Computed values

crystal & space group & case & theory & computed direct gap E$_{g}$,dir [eV] \\
\hline
Al$_{2}$NP(110) surface & Pmc2$_{1}$, #26 & 6.0 Å slab & HISS & 3.492 \\